Simulation summary

HSE predicts that Laᵢ diffusion in quartz-type germania (path: the lowest for long-range travel along one line, charge +3) (remark: a rival form or path lies close; depends on the cell's size; not checked against measurements) has a ΔV_m (> 0 if the migration barrier rises under compression) of -1.5 Å³, a slope of migration energy vs. tensile biaxial strain in the (001) plane of -18 meV/%, a (∂E_m/∂ε)_min over orientations, uniaxial stress along [100], tension positive of -97 meV/% and a maximum strain derivative of the migration barrier over orientations, uniaxial stress along [100] (tensile strain positive) of 39 meV/%.
GGA-PBEsol gives vacancy-assisted diffusion of substitutional Sc on Y sites in C-type yttria (path: the lowest for long-range travel, charge -3) (remark: a rival form or path lies close; not checked against measurements) a ΔV_m (> 0 if the migration barrier rises under compression) of 10.0 Å³, a minimum ∂E_m/∂ε_biax over orientations, (001) plane, tensile strain positive of -188 meV/%, a highest slope of migration energy vs. tensile biaxial strain in the (001) plane among hop orientations of 19 meV/%, a (∂E_m/∂ε)_min over orientations, uniaxial stress along [110], tension positive of -99 meV/% and a maximum strain derivative of the migration barrier over orientations, uniaxial stress along [110] (tensile strain positive) of 48 meV/%.